DFT results

compound & system & theory & remark & dissociation energy at 0 K [eV] \\
\hline
the gas-phase dissociation TiF4(NHMe2) → TiF3(NHMe2) + F & - & r2SCAN-D4//ωB97X-D3(BJ) & not checked against measurements & 5.90 \\
gas-phase C6F12O fragmenting into CF3CF2C(O)C(CF3)2 and atomic fluorine & parent molecule: perfluoro(2-methyl-3-pentanone) & PBE0-D3(BJ)//ωB97X-D3(BJ) & not checked against measurements & 4.22 \\
gas-phase dissociation Si(NMe2)3(OEt) → Si(NMe2)3 + OEt & - & ωB97M-V//ωB97X-D3(BJ) & not checked against measurements; a structure keeps a stray imaginary mode & 5.23 \\
gas-phase dissociation GaMe3(OH2) → GaMe3 + H2O & - & r2SCAN-D4//ωB97X-D3(BJ) & not checked against measurements & 0.42 \\
gas-phase dissociation Ir(EtCp)(CO) → Ir(EtCp) + CO & - & PBE0-D3(BJ)//ωB97X-D3(BJ) & not checked against measurements; a ground state's spin is unsure & 3.14 \\
gas-phase dissociation Sn(CH2SiMe3)Cl3 → SnCl3 + CH2SiMe3 & - & ωB97M-V//ωB97X-D3(BJ) & not checked against measurements & 3.03 \\
gas-phase dissociation Mg(NHMe)2 → Mg(NHMe) + NHMe & - & r2SCAN-D4//ωB97X-D3(BJ) & not checked against measurements & 2.87 \\
gas-phase dissociation AlMe2(SH) → AlMe(SH) + CH3 & - & ωB97M-V//ωB97X-D3(BJ) & not checked against measurements & 3.61 \\
gas-phase dissociation SiCl2(OMe) → SiCl2 + OCH3 & - & PBE0-D3(BJ)//ωB97X-D3(BJ) & not checked against measurements & 3.00 \\
the gas-phase dissociation MoOBr3 → MoOBr2 + Br & - & ωB97M-V//ωB97X-D3(BJ) & not checked against measurements & 2.54 \\
gas-phase AuCl3 fragmenting into AuCl2 and atomic chlorine & - & B2GP-PLYP-D3(BJ)//ωB97X-D3(BJ) & not checked against measurements & 1.29 \\
gas-phase dissociation Si(OtBu)3 → Si(OtBu)2 + OtBu & - & r2SCAN-D4//ωB97X-D3(BJ) & not checked against measurements & 3.08 \\